{"formula": "dehydrated surface of amorphous SiO2 bearing strained, exposed Si centers and 1.4 free OH groups per square nanometer", "case": "reaction HfCl4 → HfCl3* + Cl* (opening one of the surface's Si-O bonds), 1.45 nm² surface unit cell", "xc": "ωB97M-V//r²SCAN+rVV10", "remark": "r2SCAN+rVV10 missed its lab check on barriers; a higher saddle may lie on the way; one patch of a glass that a learned potential made; the slab has a lower form", "Ea from the adsorbed state [eV]": 0.23, "ETS relative to the separated reactants [eV]": -1.07}